| crystal | space group | system | functional | calculated density [g cm⁻³] | volume change relative to the perfect crystal with the same number of lattice sites (uncertainty at least 0.5 percentage points) [%] |
|---|---|---|---|---|---|
| WSi2 (tungsten disilicide) | I4/mmm, #139 | phosphorus atoms randomly occupying silicon lattice sites, c = 3.2/100 per lattice site, or 5% relative to Si sites only | DFT-PBEsol | 9.97 | -0.1 |